At the r²SCAN level, Rh$_3$GeB [P4/mbm] shows a volume of 13.0 Å³ per atom.
At the r²SCAN level, NbCoRuIn [F-43m] shows a reflectance (450 nm) of 59 %, a reflectance (550 nm) of 55 %, a reflectance (633 nm) of 50 % and a reflectance (650 nm) of 50 %.
At the r²SCAN level, AgIn$_2$Ga$_5$ [P2$_1$/m] shows a mean Bader basin volume (Ag) of 22.7 Å³, a mean Bader basin volume (In) of 23.3 Å³ and a mean Bader basin volume (Ga) of 18.8 Å³.
At the r²SCAN level, Ca2Ru2As2N [C2/m] shows an electrons per atom (filled shells, Ru 4d) of 7.2, a band centre from the Fermi level (filled shells, Ru 4d) of -3.22 eV, an electrons per atom (filled shells, As 4s) of 1.7, a band centre from the Fermi level (filled shells, As 4s) of -11.96 eV, an electrons per atom (filled shells, As 4p) of 3.9 and a band centre from the Fermi level (filled shells, As 4p) of -4.04 eV.
According to r²SCAN, CsKTcF6 [P-31c] has an energy of formation of -2.83 eV per atom.
According to HSE, Ag$_2$CrF$_8$ [P-1] has a calculated band gap of 1.94 eV.
At the r²SCAN level, Li2Mg2NiRhIn2 [P-4m2] shows a plasma frequency of 6.09 eV, a rms Fermi velocity of 7.52 ×10⁵ m/s, a resistivity times mean free path of 10.4 ×10⁻¹⁶ Ω m², a lowest plasma frequency of 5.82 eV, a highest plasma frequency of 6.22 eV and a resistivity times mean free path along best axis of 9.83 ×10⁻¹⁶ Ω m².
According to r²SCAN, Sm3Zn11 [Immm] has a nearest neighbours (Zn–Zn) of 2.47 Å and a nearest neighbours (Sm–Zn) of 3.03 Å.
At the r2SCAN+rVV10 shifted to the HSE06 gap level, GdPoCl [P4/nmm] shows a refractive index at 589 nm (across c) of 3.53 and a refractive index at 589 nm (along c) of 3.26.
At the r2SCAN+rVV10 level, InSbTe$_2$ [P4/mmm] shows a nearest neighbours (In–Te) of 3.11 Å and a nearest neighbours (Sb–Te) of 3.11 Å.
At the r²SCAN level, CaZrO3 [R-3c] shows a mean Bader basin volume (Ca) of 12.4 Å³, a mean Bader basin volume (Zr) of 9.9 Å³ and a mean Bader basin volume (O) of 14.5 Å³.
According to r²SCAN, Ba$_3$Ag$_9$Zn$_2$ [Immm] has a resistivity times mean free path along worst axis of 38.6 ×10⁻¹⁶ Ω m².
At the r2SCAN+rVV10 level, Na2CeYTe4 [P2/m] shows a nearest neighbours (Y–Te) of 3.10 Å, a nearest neighbours (Ce–Te) of 3.18 Å and a nearest neighbours (Na–Te) of 3.19 Å.
According to r2SCAN+rVV10, Tl$_2$IF$_5$ [P-1] has a nearest neighbours (I–F) of 2.04 Å and a nearest neighbours (Tl–F) of 2.57 Å.
According to r²SCAN, CaRuIrP$_2$ [I-4m2] has a volume of 15.9 Å³ per atom.
According to r2SCAN+rVV10, C$_{10}$H$_{10}$N$_{12}$NiO$_2$ [P2$_1$/c] has an electron mass (at 9° from the normal to the ab plane) of 2.0 m_e, an electron mass (along b) of 4.5 m_e and an electron mass (at 9° from a) of 6.2 m_e.
At the r²SCAN level, CaNi$_3$ZnAl [P2/m] shows a unscreened plasma energy of free electrons of 4.53 eV, a least unscreened plasma energy over polarisations of 3.62 eV, a lowest plasmon of 13.05 eV, a plasmonic quality −ε1/ε2 at 633 nm of 0.36, a sunlight absorbed by an opaque piece of 36 % and a daylight through a 10 nm film of 29 %.
According to r2SCAN+U, perovskite CdVO3 [Pnma] has a shear modulus of 93.4 GPa, a Young's modulus of 242 GPa, a Poisson ratio of 0.30, a density of 6.58 g/cm³, a hydrostatic bulk modulus of 200 GPa and a universal anisotropy index of 0.10.
According to r²SCAN, Hf$_3$Mn$_4$P$_4$ [Immm] has a states at the Fermi level of 0.55 per eV per atom.
According to HSE, Ba$_8$Sb$_4$OF$_2$ [I4/mmm] has a calculated band gap of 1.13 eV.
At the r2SCAN+rVV10 level, C14H14N2O3 [P-1] shows a volume of 8.6 Å³ per atom.
According to r2SCAN+U, PbVWO6 [C2] has a site moments (V) of 0.80 μB.
According to r²SCAN, MgFeGa$_4$ [Pmma] has a field gradient Vzz (Mg) of -1.39 ×10²¹ V/m², a field gradient's asymmetry (Mg) of 0.40, a quadrupole coupling size (Mg) of 6.71 MHz, a highest NQR line (Mg) of 1.95 MHz, a field gradient Vzz (Fe) of 4.15 ×10²¹ V/m² and a field gradient's asymmetry (Fe) of 0.46.
At the r²SCAN level, V$_5$WMn$_6$ [Cmmm] shows a mean Bader basin volume (V) of 11.5 Å³, a mean Bader basin volume (W) of 18.2 Å³ and a mean Bader basin volume (Mn) of 14.3 Å³.